Computed values

Compound & Space group & Case & Method & Result \\
\hline
GeNTi$_{2}$ & P6$_{3}$/mmc, No. 194 & - & r2SCAN & EPC constant λ 0.46; percentage of the electron-phonon coupling constant λ from the three lowest branches 20 %; critical temperature for superconductivity 1.3 K; T$_{c}$ (anisotropic) 1.8 K; critical temperature T$_{c}$ estimated with McMillan's equation 1.5 K; Allen-Dynes superconducting critical temperature 1.6 K \\
half-Heusler PtSnTh & - & at 300 K & r2SCAN & median MFP of heat-carrying phonons 17 nm; thermal-conductivity-weighted median phonon group velocity 1.7 km/s; median lifetime of the phonons responsible for heat conduction 10 ps \\
Ca$_{3}$O$_{6}$W & R$\bar{3}$, No. 148 & at 300 K & r2SCAN & phonon frequency at which cumulative κ$_{lat}$ reaches 50% of the total 59 cm⁻¹; phonon frequency at which cumulative κ$_{lat}$ reaches 90% of the total 156 cm⁻¹ \\
MgO$_{10}$V$_{4}$ & Amm2, No. 38 & - & r2SCAN+U & avg. on-site spring constant k of Mg 154 N/m; avg. on-site spring constant k of V 613 N/m; avg. on-site spring constant k of O 261 N/m \\